monoclinic HfO5SeZr [Pm] by rev-vdW-DF2 -> formation enthalpy -2.52 eV atom⁻¹
monoclinic CuGeP3Si [Cm], -2.25% (100) biaxial strain by PBEsol -> atomic volume 17.9 A^3/atom
monoclinic CH3Cl [P2_1/c] by HSEsol -> calculated E_g (direct) 6.757 eV, hole conductivity effective mass (directional harmonic mean) 2.737 m_e
orthorhombic BCo2Pd [Cmcm] by PBEsol -> ρ 9.635 g/cm³, average nearest-neighbour interatomic distance 2.068 Å, a-axis length 2.867 Å, b-axis lattice constant 8.287 Å, c 6.822 Å, ⟨d_NN⟩ (Co site, 2-fold coordination) 2.020 Å
Ba2Pd6GaAs [R-3m] by r2SCAN+rVV10 -> atomic volume 21.6 A^3/atom
orthorhombic Al2CuNi [Cmme] by PET-OMat-S (machine-learned potential) -> atomic volume 12.8 A^3/atom
tetragonal ordered Mo0.5W0.5Si2 [P4/nmm], +2% (001) biaxial strain by r2SCAN+rVV10 -> density of states N(E) averaged over approximately E_F ± 0.4 eV 0.096 states/eV per atom
AuCu5 [Pmmn], +1.5% uniaxial strain along [001], other dimensions held by PBEsol -> calculated energy band gap 0.00 eV
cubic CoTi [Pm-3m], uniaxially strained by -1.2% along [111] by MEAM (force field) -> total energy per atom referenced to zero strain 1.750 meV/atom, applied uniaxial stress (σ > 0 for tension) -3.784 GPa
trigonal ordered Be2ZnSe2.5Te0.5 [P3m1] by HSE06 -> calculated E_g (direct) 2.859 eV
tetragonal Al5Mn4Pd [P4/mmm] by PET-OMat-S (machine-learned potential) -> bulk modulus 145 GPa
orthorhombic Ag2BaSnZn [Imm2] by PET-MAD-S 1.6 (machine-learned potential) (remark: without LO-TO splitting) -> highest Γ-point phonon frequency 148 cm-1
monoclinic C4Hf2VW [C2/m], at the lattice parameters of Hf2NbWC4 by r2SCAN -> average nearest-neighbour interatomic distance 2.226 Å, ⟨d_NN⟩ (V site, 6-fold coordination) 2.206 Å
In2O3 [Cmc21], +3% biaxial strain in the (001) plane by HSE06 -> distance from O to its farthest first-shell neighbor 2.114 Å, out-of-plane strain ε_⊥ for the (001) orientation -2.494 %
tetragonal AlSr2Zn7 [P-4m2] by SevenNet-0 (machine-learned potential) -> bulk modulus 46 GPa
tetragonal Cu3Zn4 [I4/mmm], uniaxially strained by +3% along [110] by AM05 -> density of states N(E) averaged over approximately E_F ± 0.2 eV 0.225 states/eV per atom
C6H9AlF3NO [P21/c] by optPBE-vdW -> atomic volume 10.0 A^3/atom
trigonal AgBi2In2La [P-3m1] by vdW-DF-C09 -> density of states N(E) averaged over approximately E_F ± 0.2 eV 0.581 states/eV per atom
triclinic OsRuZr8 [P-1], uniaxially strained by -0.8% along [001] by r2SCAN -> density of states N(E) averaged over approximately E_F ± 0.2 eV 1.014 states/eV per atom, total energy per atom referenced to zero strain 0.647 meV/atom, applied uniaxial stress (σ > 0 for tension) -1.440 GPa
C8H20AsLiO4 [C2/c], at 3 GPa by SevenNet-l3i5+D3(BJ) (machine-learned potential) -> lowest optical-branch frequency at the BZ center (negative for an imaginary mode) 52.79 cm-1
tetragonal MgNi2Zr [P4_2/mmc] by EAM (force field) -> bulk modulus 100 GPa
rhombohedral ordered In2Si1.5Ge0.5O7 [R-3m] by mBJ -> electron effective mass m* 0.36 m_e
MgMoF6 [P-31c], -1.6% biaxial strain in the (0001) plane by CHGNet 0.3.0 (machine-learned potential) -> atomic volume 13.6 A^3/atom
anatase-type zirconium(IV) oxide [I4_1/amd] by PBEsol -> lowest optical-branch frequency at the BZ center (negative for an imaginary mode) 123.1 cm-1, ε_∞ (isotropic average) 4.476, directionally averaged long-wavelength refractive index 2.116, birefringence n_∥ − n_⊥ relative to the optic axis -0.048 [observed: ZrO2 (baddeleyite, P21/c): size of the birefringence = 0.07 (greatest minus least index); ZrO2 (phase not stated): electronic permittivity = 4.8 (refractive index squared), refractive index = 2.19]